{"formula": "SbB5As4O20", "sg": "I-4", "xc": "r²SCAN+rVV10", "ΔHf [eV per atom]": -1.84}
{"formula": "Rb2S5", "sg": "C2", "xc": "r²SCAN+rVV10", "ΔHf [eV per atom]": -0.71}
{"formula": "Li3FeF6", "sg": "C2", "xc": "r²SCAN+U", "ΔHf [eV per atom]": -2.95}
{"formula": "ScSiB3O8", "sg": "P21/c", "xc": "r2SCAN", "ΔHf [eV per atom]": -2.90}